formula	symmetry	system	theory	remark	work function [eV]
TaMo3	No. 225	(110) slab, 13.4 Å film	PBEsol	-	4.6
YScCr2O8	I-4m2	(100) surface, 10.4 Å film	LDA	-	5.1
Ag2PdSn	No. 187	(11-20) slab, 6.0 Å film	r²SCAN	-	4.4
VFeSb	No. 194	(11-20) slab, 8.7 Å film	BEEF-vdW	doubtful	4.6